Within rev-vdW-DF2, an ordered monolayer of the phosphonic acid C6H6F9O3P (R-PO(OH)2 → RPO3H* + ½ H2, R = 1H,1H,2H,2H-perfluorohexyl) on pristine Cu(111) (2.6 molecules per nm², 1 per cell) is found to have a count of tail torsion angles in the gauche state of 0 per cell, a mean number of adsorbate–substrate bonds of 3 per molecule and a mean O_ads–Cu_surf bond length of 2.14 Å.